rhombohedral YOF, Na(Y) by r2SCAN (remark: this charge state isn't settled) → distance from the Na atom to its nearest neighbour, F (charge +2) 2.09 Å, displacement of the Na atom from the lattice site (charge +2) 0.62 Å, distance from the Na atom to its nearest neighbour, F (charge +1) 2.16 Å, displacement of the Na atom from the lattice site (charge +1) 0.49 Å
α-AlF3 (space group R-3c), Na(i) by HSE06 → distance from the Na atom to its nearest neighbour, F (charge +1) 2.13 Å